## Ti2ZrMoS8 (P2/m)
rVV10 results
density of states within about 0.4 eV of the Fermi level: 0.421 states/eV per atom
spin polarisation near the Fermi level: 6.36 %
largest spin moment on one atom: 0.564 μB

## Ta11Mo (Cmmm)
EAM (force field) results
shear modulus (Hill average): 70.97 GPa
Young's modulus (Hill average): 190.1 GPa
Poisson's ratio (Hill average): 0.339
longitudinal speed of sound in a polycrystal: 4.238 km/s
transverse speed of sound in a polycrystal: 2.090 km/s
elastic Debye temperature: 267.7 K

## V2Pt3S6Se4 (P3m1), on the lattice of Nb2Pt3S6Se4
HSE06+D3(BJ) results
largest spin moment on one atom: 1.372 μB

## Co5CuAg6 (Cmmm)
HISS results
density of states within about 0.4 eV of the Fermi level: 0.230 states/eV per atom
spin polarisation near the Fermi level: -13.28 %
largest spin moment on one atom: 2.385 μB

## FePtNi2 (P4/mmm)
EAM (force field) results
lowest optical phonon at the zone centre (negative if imaginary): 149.3 cm⁻¹

## InSbSSe2 (P3m1), -0.5% uniaxial strain along [11-20]
LDA results
energy relative to the unstrained cell: 0.164 meV/atom
uniaxial stress, positive in tension: -0.363 GPa
hole mass (harmonic mean over directions): 0.483 m_e

## Al6SbAs5 (R3)
HSE06 results
volume: 23.8 Å³ per atom

## In3AsS3 (Cm)
GGA-PBEsol results
remark: doubtful: the gap is so narrow that the bands may be inverted
mean electron mass: 0.10 electron masses

## Fe5Co2Ni (R3m)
GGA-PBEsol results
transverse speed of sound in a polycrystal: 3.267 km/s
elastic Debye temperature: 489.3 K

## CoBiO (R-3m)
GAM results
remark: doubtful
spin polarisation near the Fermi level: -62.82 %

## TbPtC2 (Amm2), +1% uniaxial strain along [100]
HSE06 results
net moment: 1.54 μB per atom

## Fe5Sn2Si (Cmmm), +3% uniaxial strain along [010]
GGA-PBEsol results
remark: not the ground state
lattice constant a: 5.700 Å
lattice constant b: 12.41 Å
lattice constant c: 5.702 Å
density: 8.973 g/cm³
mean distance to the nearest neighbour: 2.473 Å
shortest distance from Sn to its first shell of neighbours: 2.656 Å

## Co3Ge (P6_3/mmc)
r²SCAN+rVV10 results
density of states within about 0.2 eV of the Fermi level: 0.914 states/eV per atom
spin polarisation near the Fermi level: -52.98 %
largest spin moment on one atom: 1.512 μB

## NbAu2 (P6/mmm), +3% biaxial strain in the (0001) plane, other dimensions held
GGA-PBEsol results
remark: doubtful
mean Fermi velocity: 5.317 10⁵ m/s

## MgNiN (P4/mmm)
LDA results
remark: doubtful: the average over energy may be far from the value at the Fermi level itself, and can even change the other way
density of states within about 0.2 eV of the Fermi level: 0.648 states/eV per atom

## BaYCrNiO5 (P4mm)
GGA-PBEsol results
net moment: 0.28 μB per atom

## PtNiSi2 (Pm), +1.6% biaxial strain in the (001) plane
r²SCAN results
lattice constant a: 5.444 Å
lattice constant b: 3.517 Å
lattice constant c: 11.48 Å
density: 9.364 g/cm³
mean distance to the nearest neighbour: 2.335 Å
shortest distance from Ni to its first shell of neighbours: 2.261 Å

## ordered AgCNTe0.75S0.25 (Pm), +1.5% biaxial strain in the (001) plane
r²SCAN results
median energy of the optical transitions: 5.616 eV

## HfFeRhIn (P-42m)
GGA-PBEsol results
density of states within about 0.4 eV of the Fermi level: 0.482 states/eV per atom
energy relative to the F-43m order: -6.121 meV/atom

## Ir5Co7 (P3m1)
mBEEF results
remark: not the ground state
net moment: 1.22 μB per atom

## zinc monoxide (ZnO), +1.2% biaxial strain in the (10-10) plane
r²SCANh results
calculated smallest direct gap: 2.037 eV
expt.: unstrained ZnO (P63mc): band gap = 3.4 eV (298 K)

## TiV3Sn2Ge2 (P3m1)
PET-OMat-S (machine-learned potential) results
energy of formation: -0.02 eV per atom

## Ba2ScN4 (I4/mmm)
SevenNet-l3i5 (machine-learned potential) results
bulk modulus: 61 GPa

## Hf4NbS8Te2 (P3m1), -1% uniaxial strain along [11-20]
r²SCAN+rVV10 results
density of states within about 0.4 eV of the Fermi level: 0.281 states/eV per atom
energy relative to the unstrained cell: 0.875 meV/atom
uniaxial stress, positive in tension: -1.224 GPa

## Hg2Tl4SeO (P2/m)
r²SCAN results
remark: doubtful: it relaxed to a cell whose proportions differ from the given one's by over 8%
bulk modulus: 16 GPa

## TaW3Se8 (Imm2), +1% uniaxial strain along [100]
GFN1-xTB (tight binding) results
density of states within about 0.4 eV of the Fermi level: 0.348 states/eV per atom
energy relative to the unstrained cell: 0.955 meV/atom
uniaxial stress, positive in tension: 1.609 GPa

## Hf2ZrGeSe8 (Cmmm)
LDA results
density of states within about 0.4 eV of the Fermi level: 0.446 states/eV per atom

## NbCrP (P-62m)
r²SCAN results
density of states within about 0.2 eV of the Fermi level: 0.656 states/eV per atom
largest spin moment on one atom: 0.000 μB

## ordered AlAs0.8Sb0.2 (I-4)
HSE06 results
calculated band gap: 1.98 eV

## Mg2CuAlSe4 (I-42m)
GGA-PBEsol results
remark: without LO-TO splitting
top optical phonon: 343 cm⁻¹

## Ca3Sc3Sn2TaO14 (P321), at 6 GPa
HSE06 results
mean electron mass: 0.55 electron masses

## Al5BP6 (C2/m)
AM05 results
volume: 15.5 Å³ per atom